Simulation summary

Task: estimate the r²SCAN result for tetragonal Sn$_3$GaSc$_2$ [I4$_1$/amd].
Answer: bulk modulus B 72 GPa

Q: What does r²SCAN give for tetragonal Pt$_6$ZrSc [P4/mmm]?
A: The bulk modulus B is 230 GPa.

Task: estimate the r²SCAN result for ThPtSn [F-43m].
Answer: bulk modulus B 117 GPa

Q: What does r²SCAN give for orthorhombic Ga$_3$Ba$_3$Si [Imm2]?
A: The bulk modulus B is 31 GPa.